Simulation summary

r2SCAN+rVV10 run on technetium(IV) chloride (TcCl4) (space group Cmmm) finished: largest local moment = 1.93 μB, Js = 0.00 T, energy advantage of parallel spin alignment over the best alternative arrangement = -8.8 meV per magnetic atom